First-principles data

cubic boron nitride, complex formed by B-site Be and N-site C, charge -1, spin 1/2, about C3v symmetry, nucleus: B with 4 N at 1.53 to 1.58 Å, 4.08 Å from the atom with the most spin, mean of 3 alike
functional: DFT-HSE06
remark: in a test radical the isotropic part was over 25% off the all-electron value
isotropic ¹¹B hyperfine coupling a: 3.65 MHz
axial ¹¹B hyperfine coupling b (A∥ = a + 2b): 0.95 MHz